{"compound": "methylated amorphous SiO2 (a model of SiOCH), with 2.8 Si-CH3 and 1.4 OH per nm², carrying the product of O-H* + Mo(MeCp)(CO)2(NO) → O-Mo(CO)2(NO)* + MeCpH", "system": "reaction Mo(CO)2(NO)* + H2 → Mo(CO)(NO)(H2)* + CO, 1.45 nm² cell", "method": "optB88-vdW//r2SCAN+rVV10", "remark": "not checked against measurements; one patch of a glass that a learned potential made; the slab may have a lower form", "E(adsorbed products) − E(separated reactants) [eV]": 1.30, "reaction energy from the separated reactants to the separated products [eV]": 1.42, "E_des of the gaseous product [eV]": 0.12}
{"compound": "clean (0001) facet of Ru", "system": "reaction HfCp2Cl2 → Hf(C5H5)2Cl* + Cl* (HfCp2Cl2 = dichlorobis(cyclopentadienyl)hafnium) at a full inhibitor layer of acetylacetone (enol) (bound by Hacac → C5H7O2* + ½ H2; 2.5 per nm²), in-plane cell area 1.57 nm², pressure of the gas 10 Pa", "method": "transition-state theory on optB88-vdW//r2SCAN+rVV10", "remark": "not checked against measurements; from a constrained structure, not a true saddle; the inhibitors move aside, over an unknown barrier; the top may be a constrained point on the way into the layer; with estimated vibrations", "log10 of the rate constant from the adsorbed state in s⁻¹ at 250 °C": 3.7}